Computed values

We ran DFT-PBE on Co2Ni2CuPd in P3m1 (2 + 2 superlattice) and found that its net spin moment is 0.83 μ_B/atom.
When TiMoSe4 in P-6m2, hexagonal is calculated with rev-vdW-DF2, the N(E) within ~0.4 eV of EF is 0.327 states/eV per atom.
We ran DFT-PBEsol on Ag3Au3InSn in P-6m2, hexagonal (3/3 SL) (remark: doubtful: the average over energy may be far from the value at the Fermi level itself, and can even change the other way) and found that its N(E) within ~0.4 eV of EF is 0.295 states/eV per atom.
When HfCl4 in P2/c is calculated with DFT-r2SCAN (remark: doubtful), the harmonic average of the effective mass of holes over crystal directions is 1.724 m_e.
When BaSrPt2P2 in P-3m1, trigonal is calculated with PET-OMat-S (machine-learned potential), the Hill-averaged shear modulus GH is 31.39 GPa, the VRH-averaged elastic modulus E is 83.28 GPa, the elastic tensor component C11 is 144.6 GPa, the elastic tensor component C12 is 85.38 GPa, the elastic tensor component C13 is 45.40 GPa and the elastic tensor component C33 is 104.0 GPa.
When AgCuPdSn in Pm, monoclinic is calculated with DFT-PBEsol, the average bond length from Pd to its 12 closest atoms is 2.833 Å.
We ran DFT-PBEsol on Nb3CN2 in P-6m2 and found that its cell length a is 2.964 Å, its c is 8.540 Å, its D_calc is 8.146 g cm⁻³, its average distance from each atom to its closest neighbor is 2.213 Å and its average bond length from Nb to its 6 closest atoms is 2.226 Å.
We ran DFT-PBEsol on HfZrW2C2 in P3m1 (2 + 2 superlattice) and found that its D_calc is 13.12 g cm⁻³, its average distance from each atom to its closest neighbor is 2.176 Å, its cell length a is 3.104 Å, its c is 20.06 Å, its average bond length from Hf to its 3 closest atoms is 2.238 Å and its average bond length from Zr to its 3 closest atoms is 2.264 Å.
When ordered Sn0.25Si0.375Ge0.375 in Pm, monoclinic (1/1 SL) is calculated with DFT-PBE, the formation energy from the elements is 0.09 eV per atom.
We ran rev-vdW-DF2 on a 2D sheet of BP (bilayer, 180° twist, B on top of B) and found that its valence band maximum below the vacuum level is 5.33 eV.
We ran DFT (LDA) on a sheet of InTe (two layers, turned 180°, Te over a hollow) and found that its electron affinity χ is 4.20 eV.
We ran DFT (LDA) on a sheet of In2SeS (two layers, turned 180°, Se over S) (remark: doubtful) and found that its valence band maximum below the vacuum level is 6.34 eV.